First-principles data

- barium nickel arsenide (BaNi2As2) (#12), (001) slab, 11.7 Å film: optB88-vdW surface formation energy 0.77 J/m2
- B2 MnZn (Pm-3m), Au substituting for Zn, 1 in 16: DFT-PBE mean density of states in a window of roughly ±0.4 eV centred on EF 0.585 states/eV per atom, net spin magnetization integrated over the cell 0.000 μB, largest single-site spin moment (m_max) 3.359 μB
- CoCuAl intermetallic (#216), (110) slab, 3.9 Å film: DFT-PBEsol net magnetization 0.35 μ_B/atom
- diamond cubic Si (Fd-3m), (001) surface, 9.6 Å film, hydrogen-capped: DFT-r2SCAN calculated E_gap 1.55 eV [expt.: bulk Si (diamond, Fd-3m): band gap = 1.11 eV (298 K)]
- Ti, (0001) surface slab, about 9 Å thick: DFT-PBE mean density of states in a window of roughly ±0.2 eV centred on EF 1.736 states/eV per atom
- AuAgSn2 intermetallic, (10-10) surface slab, about 7 Å thick: DFT (LDA) a-axis lattice constant 4.292 Å, b lattice parameter 5.486 Å, nearest-neighbor distance averaged over all atoms 2.734 Å, height difference Δz between the highest and lowest atoms 5.658 Å
- scandium aluminum nitride (ScAl2N3) (#164), (10-10) slab, 9.1 Å film: DFT-PBEsol electron affinity χ 2.77 eV
- tungsten aluminum nitride (WAlN2) (#156), (11-20) slab, 7.5 Å film: vdW-DF-C09 work function Φ 3.68 eV
- niobium tin sulfide (Nb3SnS8), two-dimensional crystal: PET-MAD-S 1.6 (machine-learned potential) average two-dimensional elastic modulus E2D 64.60 N/m
- sinoite (Si2N2O), C at the N position, 1 in 12: DFT-PBEsol ΔE_sub 3.97 eV
- Cd3 Mg3 S8 Se4 Zn6 (#8): PET-MAD-S 1.6 (machine-learned potential) G_VRH 22.45 GPa, VRH Young's modulus 59.98 GPa, maximum phonon frequency at Γ (simulation cell) 367.2 cm-1, excess enthalpy over a mechanical mixture of P3m1 MgCdZn2S4 and P3m1 MgCdZn2Se4 2.701 meV atom⁻¹, Poisson's ratio (Hill) 0.336, longitudinal wave velocity of the polycrystalline aggregate 4.667 km/s
- GaTa4Se8 (F-43m), (001) surface, 10.3 Å film: DFT-PBE mean density of states in a window of roughly ±0.2 eV centred on EF 0.357 states/eV per atom
- Nb3Au2, (001) film, about 8 Å thick, with Zn for the outermost Au: DFT-PBE work function Φ 4.42 eV
- titanium tantalum silicide (TiTaSi2) (#71), Sb at the Si position, under +1% of biaxial strain in the (010) plane (on the ordered crystal's own axes), 1 in 16: MACE-MPA-0 (machine-learned potential) ΔE_sub 0.92 eV
- H1 Li1 O1 (#129): PBE+D3(BJ) formation energy -1.60 eV atom⁻¹ [expt.: formation enthalpy = -485 kJ/mol (tetragonal)]
- V2MnFe intermetallic (#123), (110) slab, 6.0 Å film: DFT-PBEsol (remark: doubtful) work function Φ 4.84 eV